Calculated properties

We ran PET-OMat-S (machine-learned potential) on Ta2NbW2Mo4 (C2/m) (remark: without LO-TO splitting) and found that its highest-frequency Γ mode without LO–TO splitting is 250 1/cm.
We ran DFT-r2SCAN on B substituting for Ge in Cu2GeTe3 (Cm) (1 in 5) and found that its substitution energy is 0.94 eV.
We ran DFT-PBEsol on tin substituting for palladium (Sn_{Pd}) in SrZrPdTe3 (P21/m) (on 1 of 4 sublattice sites) and found that its substitution energy is 1.38 eV.
When Hf4CoZn (P4/mmm) is calculated with DFT-HSE06, the mean atomic volume is 19.2 Å³ per atom.